crystal  space group  method  remark  ΔHf [eV/atom]  measured
SrAg2GaSn  #44  DFT-HSE06  doubtful: it includes the strain energy of another functional's geometry  -0.3  -
AlB2-type CrB2  P6/mmm  r2SCAN+rVV10  doubtful: it includes the strain energy of another functional's geometry  -0.3  formation enthalpy -30 kcal/mol (298 K)
CaRhZn2  #63  DFT (LDA)  -  -0.4  -
MgGaAlS3Se  #8  DFT-r2SCAN  -  -1.2  -
HfCoSi3  #65  r2SCAN+rVV10  -  -0.6  -
Mg2CdSe3  #12  MACE-MPA-0 (machine-learned potential)  -  -1.0  -
BaIrRhSi2  #119  DFT-r2SCAN  -  -0.9  -
Sc4STe5  #12  PET-OMAD-S (machine-learned potential)  -  -1.3  -
AgGaSn2  P4/mmm  PBEsol+SOC  doubtful: it includes the strain energy of another functional's geometry  0.0  -
BaNbRhO6  P312  SevenNet-0 (machine-learned potential)  -  -2.0  -
BiSbOS2  #8  WC  -  -0.7  -
FeRh3Al2  #123  DFT-PBEsol  -  -0.7  -